Computed values

Crystal	Symmetry	Functional	Result
BaSnS3	Pnma	r2SCAN+rVV10	calculated least direct gap 1.36 eV
gold scandium chromium sulfide Au2ScCrS4	C2/c	HSE06	calculated least direct gap 1.85 eV
GeSi2N4	P21/m	r²SCAN	calculated least direct gap 4.42 eV
tin sulfide SnS3	P1	r2SCAN+rVV10	calculated least direct gap 0.86 eV
PoBr3	P-1	r2SCAN+rVV10	calculated least direct gap 1.32 eV
Ca2MnGeO6	P21/c	HSE06	calculated least direct gap 2.74 eV
Ga3CsTe8Cl12	P1	HSE06	calculated least direct gap 1.46 eV; calculated band gap with spin-orbit coupling 1.45 eV
Zr2GeN4	Pnma	HSE06	calculated least direct gap 2.84 eV; density 5.84 g/cm³
CrTeI	P41212	HSE06	calculated least direct gap 0.50 eV
4H-Ge	-	HSE06	calculated least direct gap 0.57 eV
TiAgNS	Pmn21	HSE06	calculated least direct gap 1.31 eV; calculated band gap with spin-orbit coupling 1.31 eV
Si2Se3	C2	r2SCAN+rVV10	calculated least direct gap 2.06 eV